Relaxed structures from a DFT study of one V atom on free-standing monolayer 1T-PtS2 with two S vacancies, one in each face and as close as they can be

They can include metastable forms and reference structures, such as a clean host or a free molecule. Learned potentials proposed many of the starting structures, and made any amorphous part.

A slab (Pt16S30V, net moment 3 μB), relaxed in r2SCAN+rVV10:
47
Lattice="14.0943 0 0 -7.0471 12.206 0 0 0 16" pbc="T T F"
S 0.836 2.403 6.581
S 11.443 2.412 6.646
S -0.89 5.527 6.644
S -2.634 8.632 6.6
S 0.889 8.663 6.632
S -4.412 11.717 6.551
S -0.862 11.719 6.645
S 7.958 2.55 6.713
S 4.422 2.583 6.661
S 2.62 5.561 6.651
S 9.721 5.55 6.679
S 6.155 5.654 6.707
S 7.913 8.742 6.673
S 4.449 8.808 6.704
S 2.678 11.752 6.73
Pt 13.247 0.758 6.976
Pt 2.588 1.459 7.812
Pt -2.657 10.683 7.825
Pt -6.168 10.912 7.834
Pt 6.148 1.537 7.916
Pt 0.846 4.493 7.884
Pt 11.471 4.506 7.924
Pt 4.384 4.582 7.931
Pt 7.923 4.606 7.935
Pt -4.408 7.649 7.862
Pt -0.877 7.606 7.856
Pt 2.661 7.653 7.864
Pt 6.187 7.745 7.943
Pt 0.893 10.692 7.905
Pt 9.69 1.541 8.007
Pt 4.464 10.839 7.987
S 4.342 0.493 9.091
S 2.595 3.473 9.13
S -2.652 6.597 9.096
S 0.901 6.578 9.081
S 4.408 6.659 9.142
S -0.9 9.641 9.106
S -4.416 9.707 9.064
S 6.247 9.873 9.141
S 7.886 0.511 9.19
V -0.607 1.277 9.173
S 6.153 3.581 9.174
S 9.685 3.59 9.204
S 7.937 6.665 9.152
S 2.609 9.635 9.165
S -0.865 3.59 9.322
S 11.333 0.504 9.449

A slab (Pt16S30V, net moment 1 μB), relaxed in r2SCAN+rVV10:
47
Lattice="14.0943 0 0 -7.0471 12.206 0 0 0 16" pbc="T T F"
S 7.876 8.621 6.593
S 0.925 2.506 6.694
S 11.524 2.471 6.719
S -0.858 5.596 6.668
S 2.685 5.601 6.727
S 9.689 5.63 6.708
S 0.904 8.648 6.684
S -2.646 8.682 6.713
S 4.45 8.668 6.735
S -0.917 11.723 6.727
S 2.733 11.681 6.734
S 7.946 2.524 6.759
S 4.46 2.569 6.755
S 6.177 5.626 6.776
S -4.612 11.671 6.885
Pt 6.917 11.071 7.013
Pt -0.713 1.416 7.917
Pt -2.613 4.553 7.907
Pt 0.897 4.566 7.921
Pt -0.866 7.632 7.928
Pt -4.415 7.672 7.948
Pt 0.902 10.698 7.918
Pt 2.557 1.517 8.011
Pt 6.163 1.526 8.018
Pt 9.771 1.505 7.981
Pt 4.42 4.584 8.01
Pt 7.955 4.578 7.979
Pt 2.668 7.646 7.957
Pt 6.216 7.659 7.985
Pt -2.645 10.673 8.003
Pt 4.468 10.679 8.007
V -5.721 11.361 8.91
S 6.358 9.807 9.11
S 7.971 0.499 9.21
S 11.606 0.492 9.185
S -0.845 3.533 9.151
S 2.621 3.551 9.216
S 9.742 3.555 9.194
S -2.635 6.591 9.15
S 0.887 6.615 9.179
S 7.963 6.63 9.213
S 4.424 6.65 9.245
S -0.836 9.673 9.173
S 2.614 9.672 9.203
S 4.358 0.507 9.274
S 6.197 3.569 9.254
S -4.248 9.6 9.407

A slab (Pt16S30V, net moment 5 μB), relaxed in r2SCAN+rVV10:
47
Lattice="14.0943 0 0 -7.0471 12.206 0 0 0 16" pbc="T T F"
S 0.825 2.584 6.546
S 4.493 2.576 6.613
S -0.887 5.603 6.599
S 2.673 5.609 6.618
S 0.894 8.64 6.627
S -4.811 11.808 6.555
S 11.533 2.445 6.68
S 7.919 2.49 6.73
S 6.206 5.592 6.668
S 9.679 5.607 6.66
S -2.627 8.663 6.708
S 4.44 8.664 6.654
S 7.918 8.736 6.706
S -0.926 11.689 6.68
S 2.712 11.696 6.661
Pt 7.202 10.954 7.357
Pt 2.503 1.63 7.767
Pt 0.877 4.587 7.828
Pt -0.696 1.418 7.869
Pt 6.152 1.511 7.935
Pt 9.769 1.496 7.937
Pt -2.614 4.535 7.856
Pt 4.418 4.579 7.891
Pt 7.95 4.556 7.928
Pt -0.856 7.612 7.894
Pt 2.664 7.636 7.88
Pt 6.194 7.632 7.912
Pt 0.901 10.677 7.874
Pt -4.39 7.646 7.954
Pt -2.583 10.635 8.001
Pt 4.429 10.656 7.968
V -4.965 11.511 8.848
S 11.618 0.484 9.128
S -0.839 3.582 9.114
S 2.621 3.567 9.083
S -2.611 6.547 9.119
S 0.906 6.602 9.131
S 4.416 6.616 9.138
S 2.616 9.654 9.127
S 6.214 9.722 9.065
S 4.201 0.515 9.211
S 7.949 0.486 9.16
S 9.743 3.543 9.159
S 6.164 3.555 9.172
S 7.941 6.601 9.164
S -0.735 9.595 9.202
S -4.101 9.494 9.454

A slab (Pt16S30V, net moment 3 μB), relaxed in r2SCAN+rVV10:
47
Lattice="14.0943 0 0 -7.0471 12.206 0 0 0 16" pbc="T T F"
S 7.967 8.403 6.574
S -2.618 8.643 6.843
Pt 6.45 11.568 6.789
S 0.899 2.505 6.888
S 7.961 2.505 6.899
S 11.481 2.513 6.899
S 4.483 2.554 6.872
S -0.852 5.582 6.851
S 2.685 5.582 6.862
S 6.198 5.561 6.874
S 9.722 5.55 6.857
S 0.916 8.634 6.852
S 4.464 8.668 6.852
S -0.898 11.693 6.883
S 2.723 11.692 6.888
S -4.567 11.646 6.972
V 7.994 10.135 7.947
Pt 2.585 1.508 8.117
Pt 7.96 4.541 8.128
Pt -2.603 4.553 8.115
Pt 0.912 4.569 8.099
Pt 4.428 4.558 8.134
Pt -4.384 7.608 8.071
Pt -0.851 7.626 8.097
Pt 2.69 7.634 8.094
Pt 6.231 7.631 8.081
Pt -2.665 10.664 8.125
Pt 0.912 10.68 8.091
Pt 4.473 10.672 8.144
Pt -0.772 1.525 8.156
Pt 6.162 1.499 8.154
Pt 9.761 1.497 8.157
S 2.651 3.524 9.344
S -2.636 6.619 9.328
S 0.917 6.623 9.346
S 4.475 6.638 9.334
S 7.966 6.592 9.347
S -0.853 9.664 9.335
S 4.351 0.489 9.375
S 7.961 0.481 9.372
S 11.574 0.48 9.381
S 6.194 3.542 9.389
S 9.731 3.543 9.382
S -0.83 3.563 9.362
S -4.361 9.6 9.426
S 2.648 9.651 9.36
S 6.233 9.676 9.385

A slab (Pt16S30V, net moment 3 μB), relaxed in r2SCAN+rVV10:
47
Lattice="14.0943 0 0 -7.0471 12.206 0 0 0 16" pbc="T T F"
S -4.249 11.71 6.529
S 7.944 8.519 6.637
S -2.589 8.61 6.707
S -0.839 11.695 6.742
S 0.833 2.5 6.776
S 4.441 2.544 6.761
S 7.958 2.525 6.799
S 11.464 2.546 6.835
S -0.863 5.594 6.753
S 2.672 5.574 6.777
S 6.16 5.569 6.799
S 9.677 5.582 6.759
S 0.927 8.631 6.764
S 4.439 8.696 6.872
S 2.757 11.684 6.863
V -5.417 10.305 7.792
Pt 2.581 1.456 7.914
Pt 6.163 1.505 8.021
Pt 4.398 4.536 8.044
Pt -2.642 4.598 8.014
Pt 0.886 4.557 7.998
Pt 7.935 4.561 8.037
Pt -4.364 7.617 7.989
Pt -0.845 7.618 8.001
Pt 2.666 7.614 8.041
Pt -2.592 10.655 7.955
Pt 0.916 10.675 8.012
Pt 9.738 1.523 8.079
Pt -0.844 1.623 8.1
Pt 6.2 7.628 8.051
Pt 4.391 10.632 8.243
Pt 6.92 11.494 8.458
S 4.355 0.473 9.209
S 2.604 3.457 9.231
S -0.853 9.658 9.241
S 7.936 0.495 9.278
S 6.174 3.527 9.285
S 9.706 3.577 9.295
S -0.883 3.695 9.304
S -2.617 6.624 9.253
S 0.892 6.599 9.274
S 4.418 6.579 9.293
S 7.975 6.606 9.267
S 2.544 9.601 9.334
S 11.494 0.535 9.389
S -4.152 9.551 9.43
S 6.135 9.563 9.471

A slab (Pt16S30V, net moment 3 μB), relaxed in r2SCAN+rVV10:
47
Lattice="14.0943 0 0 -7.0471 12.206 0 0 0 16" pbc="T T F"
S 11.334 2.601 6.704
S 4.537 2.653 6.68
S -0.9 5.607 6.741
S 7.889 8.567 6.707
S -2.671 8.673 6.74
S 0.878 8.678 6.727
S 0.829 2.48 6.795
S 7.929 2.565 6.789
S 2.633 5.618 6.769
S 6.158 5.635 6.79
S 9.682 5.622 6.783
S 4.435 8.725 6.794
S -4.515 11.733 6.797
S -0.895 11.728 6.768
S 2.698 11.734 6.794
Pt 9.684 1.549 8.049
Pt 2.647 1.562 7.995
Pt 6.165 1.556 8.022
Pt 0.856 4.579 7.989
Pt 4.401 4.612 8.022
Pt 7.921 4.606 8.023
Pt 11.439 4.593 8.01
Pt -0.893 7.655 7.974
Pt 2.642 7.671 7.995
Pt 9.668 7.659 8.01
Pt -2.683 10.708 7.989
Pt 0.888 10.709 7.994
Pt 13.177 1.487 8.086
Pt 6.155 7.661 8.05
Pt 4.438 10.732 8.097
Pt 7.847 10.717 8.091
V 0.9 0.554 9.243
S -0.895 3.572 9.236
S 0.863 6.633 9.221
S -4.428 9.692 9.237
S -0.9 9.687 9.221
S 2.618 9.683 9.242
S 4.38 0.531 9.254
S 7.92 0.512 9.285
S 11.448 0.526 9.318
S 2.621 3.577 9.254
S 6.158 3.588 9.268
S 9.682 3.59 9.278
S -2.634 6.649 9.258
S 7.922 6.64 9.279
S 4.374 6.652 9.286
S 6.15 9.7 9.32
